At the DFT (LDA) level, K₂MgSiTeSe₃ (Cm) (lattice parameters set to MgTl₂SiTeSe₃ values) (remark: doubtful) shows a hole conductivity effective mass (directional harmonic mean) of 0.719 m_0.